Compound  Space group  Theory  Hyperbolic bandwidth [eV]  Mean interband ε″ (800–2500 nm)
Sc₄Pd₂CuGa  No. 166  r2SCAN meta-GGA  0.00  26
Sc2Rh5ZnSi2  P4/mbm  r2SCAN meta-GGA  0.00  42
ZnInGa  C2/m  r2SCAN meta-GGA  0.00  89
Ni₂PTe₂  No. 194  r²SCAN+rVV10  0.64  23
Ba₂Zn₇Ga  No. 115  r2SCAN meta-GGA  0.00  34
ordered V₂W₂.₅Mo₀.₅  No. 12  r2SCAN meta-GGA  0.00  37
Mg₂ZnAl₃  No. 8  r2SCAN meta-GGA  0.00  33
Sr₂IrPtN  No. 123  r2SCAN meta-GGA  0.40  20
ordered Ba₀.₇₅Ca₀.₂₅Mg₂  No. 160  r2SCAN meta-GGA  0.00  42
SrNiZn₃  No. 63  r2SCAN meta-GGA  0.00  39
VMoRhPt  Pmmm  r2SCAN meta-GGA  0.00  40
ScMgGe₂  No. 123  r2SCAN meta-GGA  0.00  37
Sc₄RhZn₃  No. 47  r2SCAN meta-GGA  0.00  19
PtAgAu3  C2/c  r2SCAN meta-GGA  0.00  25
MgIn₈Sn₂  No. 12  r2SCAN meta-GGA  0.00  76
ordered Mg₂In₂.₅Ga₀.₅  No. 123  r2SCAN meta-GGA  0.00  57